film of cubic Ti2C(100) on hexagonal LaSeF(10-10) by r2SCAN+rVV10 => shortest nearest-neighbour distance across the interface 2.05 Å, interfacial dipole energy 1.24 eV
film of cubic TaC(100) on cubic AlAs(110) by r2SCAN+rVV10 => shortest nearest-neighbour distance across the interface 2.22 Å, interfacial dipole energy -1.09 eV
film of orthorhombic Ir2Si(010) on cubic ZnS(110) by r2SCAN+rVV10 => shortest nearest-neighbour distance across the interface 2.36 Å, interfacial dipole energy 0.03 eV
film of hexagonal Pt2Si3(0001) on rhombohedral RbDyS2(0001) by r2SCAN+rVV10 => shortest nearest-neighbour distance across the interface 3.60 Å, interfacial dipole energy 2.62 eV
I-4 Ni3P(100) on P42/mnm MnO2(100) by r2SCAN+rVV10 => shortest nearest-neighbour distance across the interface 1.85 Å, interfacial dipole energy -2.47 eV
film of trigonal BiPO4(10-10) on zircon-type YVO4(100) by r2SCAN+rVV10 => shortest nearest-neighbour distance across the interface 2.23 Å
film of cubic Bi4Si3O12(110) on rhombohedral IrF3(10-14) by r2SCAN+rVV10 => shortest nearest-neighbour distance across the interface 1.98 Å, interfacial dipole energy -2.22 eV
film of hexagonal Mn5Ge3(10-10) on monoclinic La2SiO5(10-1) by r2SCAN+rVV10 => shortest nearest-neighbour distance across the interface 2.01 Å, interfacial dipole energy 1.66 eV
film of tetragonal CoSn2(110) on orthorhombic PtF4(010) by r2SCAN+rVV10 => shortest nearest-neighbour distance across the interface 1.98 Å, interfacial dipole energy -5.52 eV
film of rhombohedral Pt3Te4(0001) on hexagonal Zr5Al3C(0001) by r2SCAN+rVV10 => shortest nearest-neighbour distance across the interface 2.73 Å
film of tetragonal Ti5Si4(100) on orthorhombic BaZnOS(110) by r2SCAN+rVV10 => shortest nearest-neighbour distance across the interface 1.74 Å, interfacial dipole energy 0.83 eV
film of hexagonal NbB2(10-11) on cubic Y2O3(110) by r2SCAN+rVV10 => shortest nearest-neighbour distance across the interface 1.46 Å, interfacial dipole energy 2.06 eV
film of tetragonal Ta3B2(110) on orthorhombic SrCaGe(100) by r2SCAN+rVV10 => shortest nearest-neighbour distance across the interface 2.74 Å, interfacial dipole energy 2.48 eV
film of MgCu2-type ZrW2(111) on loellingite FeAs2(001) by r2SCAN+rVV10 => shortest nearest-neighbour distance across the interface 2.38 Å, interfacial dipole energy -0.98 eV
Im-3m Mo(110) on I-42d ZnSnSb2(110) by r2SCAN+rVV10 => shortest nearest-neighbour distance across the interface 2.65 Å, interfacial dipole energy 0.27 eV
film of tetragonal FePt(001) on cubic Cu3TaSe4(110) by r2SCAN+rVV10 => shortest nearest-neighbour distance across the interface 2.44 Å